An O atom (bonded to C, and to Hf of the surface; accepting an H bond from O) of intact adsorbed acetylacetone (enol) on (-111) face of monoclinic-phase HfO2 hydroxylated to 2.3 terminal and 2.3 bridging OH nm⁻² with 2.3 coadsorbed H2O nm⁻² (0.76 nm⁻² coverage) was studied in r2SCAN+rVV10 (remark: at best metastable, as a reacted form is lower), where its bond length O-C equals 1.26 Å, its bond length O-Hf (to the surface) equals 2.24 Å, its hydrogen-bond length from H to its acceptor (accepted from O) equals 1.77 Å and its height above the adsorbate-free surface's top heavy atom equals 0.3 Å. An O atom (in C6H5CoO; bonded to C) of the adsorbed product of the step CoCp(CO)2 → Co(C5H5)(CO)* + CO* on clean Cu(110) surface (0.93 nm⁻² coverage) was studied in r2SCAN+rVV10 (remark: the product may have lower forms), where its bond length O-C equals 1.18 Å and its height above the adsorbate-free surface's top heavy atom equals 2.4 Å. Within r2SCAN+rVV10, an O atom (in CH3O; bonded to C, and to 3 Zn of the surface) of the adsorbed product of the step OH* + MeOH → OMe* + H2O on hydroxylated w-ZnO(0001) with a bridging OH coverage of 5.6 nm⁻² (0.92 nm⁻² coverage) (remark: the slab has an unscreened polarization field; the product may have lower forms) is found to have a bond length O-C of 1.40 Å, a shortest bond length O-Zn (to the surface) of 2.09 Å, a longest bond length O-Zn (to the surface) of 2.22 Å and a height above the adsorbate-free surface's top heavy atom of 0.0 Å.